Calculated properties

compound & space group & theory & mean atomic volume [Å³/atom] \\
\hline
PdS2Br6 & P-1 & optB88-vdW & 27 \\
Ga4AlP5 & I-4m2 & PET-OMat-S (machine-learned potential) & 21 \\
ErZrCo2 & P4/mmm & MACE-MPA-0 (machine-learned potential) & 17 \\
NbHf$_{2}$Ge$_{2}$ & P4/mbm & PBEsol & 18 \\